Simulation summary

## aqueous [VO(C2O4)(H2O)3], distorted octahedral, doublet, ligand bound by 2 carboxyl O; ligand, in any protonation state: oxalate
ωB97M-V/SMD//B3LYP-D4 with no outer waters results
Wiberg bond order from V to the ligand's carboxyl O: 0.46
Wiberg bond order from V to oxo: 2.08
lowest Wiberg bond order from V to water: 0.16
highest Wiberg bond order from V to water: 0.30